amorphous HfO2 surface with 6.7 OH per nm², after dissociative adsorption Mo(cht)(CO)3 → Mo(cht)(CO)2* + CO, reaction Mo(cht)(CO)2* + H2 → Mo(cht)(CO)2(H2) (which leaves the surface), surface cell area 1.19 nm², p = 10 Pa by transition-state theory on HSE06-D3(BJ)//r2SCAN+rVV10 (remark: not checked against measurements; a higher saddle may lie on the way; one patch of a glass that a learned potential made; the precursor's own reaction is doubtful; the reference surface relaxed to a lower form; the surface rearranged as it relaxed) → lg(r_net / s⁻¹) per site, competing pathways excluded, T = 150 °C -6.9, lg(r_net / s⁻¹) per site, competing pathways excluded, T = 250 °C -4.0, lg(r_net / s⁻¹) per site, competing pathways excluded, T = 350 °C -2.4, lg(r_net / s⁻¹) per site, competing pathways excluded, T = 450 °C -1.5
bare TiN(100), reaction [C5H7N2]* + Mo(CO)6 → [C5H7N2]Mo(CO)5* + CO at a full inhibitor layer of 1,3-dimethylimidazol-2-ylidene (bound by IMe → C5H7N2* + ½ H2; 3.4 per nm²), 1.78 nm² cell, gas at 10 Pa by transition-state theory on rev-vdW-DF2//r2SCAN+rVV10 (remark: not checked against measurements; from a constrained structure, not a true saddle; its electronic state is in doubt; the adsorbed precursor is ionized, so this holds only at about one per cell; the final products' energy is unknown; with estimated vibrations) → lg(r_net / s⁻¹) per site, competing pathways excluded, T = 150 °C -34.9, lg(r_net / s⁻¹) per site, competing pathways excluded, T = 250 °C -28.6, lg(r_net / s⁻¹) per site, competing pathways excluded, T = 350 °C -24.3
bare W(110), reaction Hf(NMe2)4 → C8H23HfN4* + H* (by C-H scission; Hf(NMe2)4 = tetrakis(dimethylamido)hafnium) at a full inhibitor layer of (tert-butyl)(dimethylamino)dimethylsilane (bound by SiMe2(tBu)(NMe2) → SiC8H20N* + ½ H2; 2.0 per nm²), less one molecule per cell,, 1.48 nm² cell, gas at 10 Pa by transition-state theory on optB88-vdW//r2SCAN+rVV10 (remark: not checked against measurements; an unconfirmed saddle; with estimated vibrations) → lg(r_net / s⁻¹) per site, competing pathways excluded, T = 150 °C 1.7, lg(r_net / s⁻¹) per site, competing pathways excluded, T = 250 °C 0.1, lg(r_net / s⁻¹) per site, competing pathways excluded, T = 350 °C -1.0
amorphous SiO2 with 4.1 OH per nm², reaction C4H7O2* + H2 → nPrCOOH + H* at a full inhibitor layer of butanoic acid (bound by nPrCOOH + OH* → C4H7O2* + H2O; 3.4 per nm²), 1.45 nm² cell, gas at 10 Pa by transition-state theory on r2SCAN+rVV10 (remark: this method missed its lab check on layers' densities and losses; a lower path may exist; one patch of a glass that a learned potential made; the loss may only thin the layer; the saddle covers only part of the step; the slab has a lower form) → lg(r_net / s⁻¹) per site, competing pathways excluded, T = 150 °C -15.5, lg(r_net / s⁻¹) per site, competing pathways excluded, T = 250 °C -12.1, lg(r_net / s⁻¹) per site, competing pathways excluded, T = 350 °C -9.9, lg(r_net / s⁻¹) per site, competing pathways excluded, T = 450 °C -8.2
clean Cu(110) surface, reaction [C6H5N]H* + Hf(NMe2)4 → [C6H5N]Hf(NMe2)3* + HNMe2 (Hf(NMe2)4 = tetrakis(dimethylamido)hafnium) at a full inhibitor layer of aniline (bound by aniline → C6H6N* + ½ H2; 3.7 per nm²), surface cell area 1.08 nm², p = 10 Pa by transition-state theory on rev-vdW-DF2//r2SCAN+rVV10 (remark: not checked against measurements; a lower path may exist; an unconfirmed saddle; the separated products may be too high; with estimated vibrations) → lg(r_net / s⁻¹) per site, competing pathways excluded, T = 150 °C -20.5, lg(r_net / s⁻¹) per site, competing pathways excluded, T = 250 °C -17.6, lg(r_net / s⁻¹) per site, competing pathways excluded, T = 350 °C -15.6
bare Ru(0001), reaction [C2H5S]* + Ru(tmm)(CO)3 → [C2H5S]Ru(tmm)(CO)2* + CO (Ru(tmm)(CO)3 = tricarbonyl(trimethylenemethane)ruthenium) at a full inhibitor layer of diethyl sulfide (bound by Et2S → C2H5S* + C2H5*; 2.5 per nm²), 1.57 nm² cell, gas at 10 Pa by transition-state theory on optB88-vdW//r2SCAN+rVV10 (remark: not checked against measurements; an unconfirmed saddle; the product can fall back, so it assumes a further step that takes 1 s; the separated products may be too high; with estimated vibrations) → lg(r_net / s⁻¹) per site, competing pathways excluded, T = 150 °C -7.8, lg(r_net / s⁻¹) per site, competing pathways excluded, T = 250 °C -8.0, lg(r_net / s⁻¹) per site, competing pathways excluded, T = 350 °C -6.7